Computed values

| Crystal | Space group | Case | Theory | Remark | Result |
|---|---|---|---|---|---|
| TiN(111) with a mixed O/OH termination (O:OH = 2:1) filling all sites of the next N layer | - | Cl atom (bonded to Ti of the surface; accepting an H bond from O; one of 2 alike) of reacted Cl2 (split into 2 × Cl (on Ti)), coverage 1.08 per nm² | r2SCAN+rVV10 | an idealized termination; other products may be lower | distance from adsorbate Cl to the bonded surface Ti atom 2.31 Å; H···A contact length of the accepted hydrogen bond (D = O) 2.16 Å; Δz above the uppermost heavy atom of the adsorbate-free surface 2.8 Å |
| RP-structured Ca₄Ti₃O₁₀ | - | stress-free, space group P21/c, the ideal Ruddlesden-Popper cell's axes a ≤ b | DFT-PBEsol | not checked against measurements; the Ruddlesden-Popper cell can't hold tilts that may lower it | average cation–anion–cation bond angle between linked octahedra 155.1 degrees; maximum lattice angle deviation from 90° 0.7 degrees |
| gas-phase reaction Bi(tBu)Cl2 → BiCl2 + tBu | - | - | ωB97M(2)//PBE0-D3(BJ) | not checked against measurements | bond dissociation energy at 298 K (as an enthalpy) 199.5 kJ/mol |
| In1 P1 | - | native indium interstitial (Inᵢ), charge +2, spin 1/2, about Td symmetry, nucleus: P with 5 In at 2.62 to 2.69 Å, 2.62 Å from the atom with the most spin, mean of 4 alike | DFT-HSE06 | the isotropic part lacks core polarization | ³¹P principal hyperfine coupling constant (smallest in magnitude) 159 MHz; intermediate-magnitude principal value of the ³¹P hyperfine tensor 159 MHz; ³¹P HFC Azz (principal value of largest magnitude) 188 MHz |
| native copper oxide modeled as Cu₂O(100) with 5.6 bridging OH nm⁻² | - | reaction O-H* + HfCp(NMe2)3 → O-Hf(C5H5)(NMe2)2* + HNMe2 (HfCp(NMe2)3 = (cyclopentadienyl)tris(dimethylamido)hafnium), 1.43 nm² cell, gas at 10 Pa | transition-state theory on optB88-vdW//r2SCAN+rVV10 | r2SCAN+rVV10 missed its lab check on sticking probabilities | Arrhenius Ea of the reaction from the adsorbed state at 250 °C 0.19 eV; decadic logarithm of the rate coefficient in s⁻¹ for reaction out of the adsorbed state at 250 °C 9.7; common logarithm of the rate coefficient for the reverse process (per second) at 250 °C 6.8; log10 of the reaction probability per surface collision at 250 °C 0.0 |
| extra indium atom in amorphous hydrogenated silicon carbide (a-SiC:H) with H content of 42% | - | mean over cells' lowest sites | DD-PBE0 on r2SCAN geometries | not checked against measurements; the glass is a bond-switching model | charge-state transition level (+/0) referenced to the VBM 2.33 eV |
| polar orthorhombic ZrO₂ | - | carbon atom occupying an oxygen lattice site (C_O), on the 4a site with 3 Zr + 1 O neighbours at a mean 2.23 Å | DD-RSH-CAM | - | closest carbon–oxygen distance, charge state +4 1.27 Å; magnitude of the C displacement from its lattice site for defect charge +4 1.82 Å; closest carbon–oxygen distance, charge state +3 1.36 Å; magnitude of the C displacement from its lattice site for defect charge +3 1.61 Å; closest carbon–oxygen distance, charge state +2 1.44 Å; magnitude of the C displacement from its lattice site for defect charge +2 1.60 Å |
| clean 2×1-reconstructed Si(001) surface | - | band of the rock of SiH3 bonded to Si (the lower in wavenumber of 2 such; one mode per cell) at the reacting site after the step Si2H6(g) → Si2H5* + H* (at the two atoms of one dimer (bare Si and bare C)), 2.4 nm² cell | r2SCAN+rVV10 | not checked against measurements; this method's intensities are noisy on Si and Ge, and weak ones by twofold or more; the product may have lower forms | IIR per cell (E ⊥ surface) 8.1 km/mol |
| rhombohedral Ga1 In1 O4 Zn1 | R3m | silicon atom occupying a gallium lattice site (Si_Ga), with the pure elements as reservoirs | r2SCAN with HSE06 band edges | not checked against measurements | formation energy ΔEf with the Fermi level at the center of the bandgap -2.78 eV; most stable charge state with the Fermi level at midgap 1 e |
| GaN(0001), with OH on three in four of the top Ga atoms and H2O on the rest, after replacing 5.7 OH per nm² by Br | - | reaction OH(surface) + 1/2 Br2(g) → Br(surface) + 1/2 O2(g) + 1/2 H2(g), 1.05 nm² cell | HSE06//r2SCAN+rVV10 | not checked against measurements; a rebuilt layer, which a real surface needn't reach; the polar slab has an unscreened field; the starting surface has a lower form | integral reaction energy at this coverage, averaged from zero coverage 1.56 eV |
| SiCl_ads → Cl_ads + Si_ads on the (111) surface of iridium | - | - | RPBE//rev-vdW-DF2 | not checked against measurements | ΔE of reaction with adsorbates at infinite separation 0.94 eV |
| silanol-terminated alpha-quartz SiO₂(0001) (9.7 OH nm⁻², all geminal) | - | ordered monolayer of the aminosilane C15H35NOSi (O-H* + R-SiMe2(NMe2) → O-SiMe2R* + HNMe2, R = 11-hydroxyundecyl), 3.25 molecules per nm², 2 per cell | optB88-vdW on rev-vdW-DF2 geometries | not checked against measurements | energy change per molecule on reaction of the gas with the uncoated surface (negative if energy is released) -1.56 eV |
| V_S defect in a suspended 1T-SnS₂ monolayer | - | - | dielectric-dependent range-separated hybrid r2SCAN | such values missed their lab check | charge-state transition level (0/−) referenced to the VBM 3.14 eV; charge-state transition level (0/−) under the CBM 0.45 eV; (0/-1) charge transition level relative to the vacuum level -4.89 eV |
| amorphous InGaZnO_x (In/Ga/Zn molar ratio 1/2/1) | - | O atom (neighbours Ga at 1.80 Å (which has 3 O), Zn at 1.94 Å (4 O), In at 2.17 Å (6 O); 2.84 Å from the defect) at an O vacancy (charge +1; the missing O was bonded to 3 Ga; nearest metals Ga at 1.8 Å, Ga at 1.8 Å, Ga at 2.4 Å, Ga at 3.3 Å and Zn at 3.4 Å) | LAK on r2SCAN geometries | a learned potential made the glass; this form is never the stable one in HSE06 | s contribution to the local spin moment in the PAW sphere 0.005 electrons; p-orbital spin population in the atom's PAW sphere 0.069 electrons |
| the reaction CH3NHC* → CH3NC* + H* on Ru(0001) | - | - | r2SCAN+rVV10//rev-vdW-DF2 | the same calculation in rev-vdW-DF2 missed its lab check | barrier height from the adsorbed reactant to the transition state 1.20 eV |
| Al on W's site in a stack of monoclinic HfO2(010) between W(110) electrodes with 5.6 more O per nm² | - | in the electrode's outer plane at interface 1, at a site bonded to 1 O + 10 W, 9.4×10¹³ per cm² | DFT-HSE06 | one site in one model; a hybrid's energy for a metal is a doubtful reference; not checked against measurements | formation energy at the electrode's Fermi level (against fcc Al and bcc W) -0.93 eV |
| rutile SnO₂ | - | nitrogen atom occupying an oxygen lattice site (N_O), charge 0, spin 1/2, about C2v symmetry, nucleus: O with 3 Sn at 2.06 to 2.07 Å, 2.93 Å from the atom with the most spin, mean of 4 alike, the lower in isotropic coupling's size of 2 such | DD-PBE0 on HSE06 geometries | - | a_iso(¹⁷O) -0.17 MHz; anisotropic ¹⁷O hyperfine coupling constant b (A∥ = a + 2b) -1.56 MHz; nuclear quadrupole coupling constant of ¹⁷O 6.49 MHz; Voronoi atomic spin population ρ 0.006 electrons |
| the second intermediate in the aqueous cleavage of the Si-O bond of Si(OH)2-O in the ring Si(OH)2O(SiH2O)2 (a cluster model of strained SiO2) by acid hydrolysis with H3O⁺ | - | 3 further explicit waters, etchant at 1 mol/L, associative path; at this point: adduct | ωB97M-V/SMD//B3LYP-D4 | - | Si-O Wiberg bond order (bond to the leaving group) 0.35; IAO partial charge of the central Si 1.89 e; intrinsic atomic orbital (IAO) charge of the departing oxygen -0.86 e |
| OSG network (SiCOH) of composition Si₃₀C₁₀O₅₅H₃₀ with a third as many CH3 groups as silicon atoms | - | reaction Si-CH3 + HCl → Si-Cl + CH4 of one molecule with one Si-CH3 bond, at one 1.84 Å bond picked for a low product, with the attacked Si bonded to 3 O and 1 C, and the leaving C to 3 H and 1 Si at angles of 111°, 111° and 111° to the bond | r2SCAN+rVV10 | not checked against measurements; the glass is a bond-switching model | initial-state energy (molecule next to the bond) referenced to the free gas and the bare glass -0.40 eV |
| intermediate in the aqueous cleavage of the Si-Si bond of SiH(OH)2-SiH3 (a cluster model of silicon) by water | - | 3 further explicit waters, in pure water, direct path with no adduct; at this point: with the bond broken and a new group on the center | ωB97M-V/SMD//B3LYP-D4 | - | IAO partial charge of the central Si 1.69 e; intrinsic atomic orbital (IAO) charge of the departing silicon -0.26 e |
| the gas-phase abstraction Al(CH3)2Cl + OH → Al(CH2)(CH3)Cl + H2O | - | - | PW6B95-D3(BJ)//ωB97X-D3(BJ) | the same calculation in ωB97M-V missed its lab check on activation energies; the saddle lies below the separated products | enthalpic barrier at 298 K from infinitely separated reactants along the doublet reaction path -104.9 kJ/mol |
| bare Pt(111) surface | - | reaction Ru(tmm)(CO)3 → Ru(tmm)(CO)2* + CO* (Ru(tmm)(CO)3 = tricarbonyl(trimethylenemethane)ruthenium) at a full inhibitor layer of bis(dimethylamino)dimethylsilane (bound by SiMe2(NMe2)2 → SiC6H17N2* + ½ H2; 1.2 per nm²), 1.67 nm² cell, gas at 10 Pa | transition-state theory on r2SCAN+rVV10 | not checked against measurements; with estimated vibrations | log10 of the net turnover frequency in s⁻¹ at 150 °C, neglecting competing reactions 4.2; log10 of the net turnover frequency in s⁻¹ at 250 °C, neglecting competing reactions 4.2; log10 of the net turnover frequency in s⁻¹ at 350 °C, neglecting competing reactions 4.1 |
| bare monoclinic HfO2(-111) | - | ordered monolayer of the alcohol C8H18O (R-OH → RO* + H*, R = octyl, H* on a surface anion), 2.29 molecules per nm², 1 per cell | rev-vdW-DF2 | not checked against measurements | energy change per molecule on reaction of the gas with the uncoated surface (negative if energy is released) -2.13 eV; energy change per unit area on reaction of the gas with the uncoated surface (negative if energy is released) -4.9 eV/nm² |
| cubic Ge1 Li1 Rh2 | Fm3̄m | r2SCAN structure | DFT-r2SCAN | - | resistivity–mean free path product, constant-λ approximation 11.0 ×10⁻¹⁶ Ω m² |